Calculated properties

compound, symmetry, system, theory, computed smallest direct gap [eV]
Lu2BiSbO6, R3, "biaxial ε_∥ = -1%, (0001) plane", PBEsol+D3, 2.998
Cu2TlBSe4, I-4, -, HSE, 1.022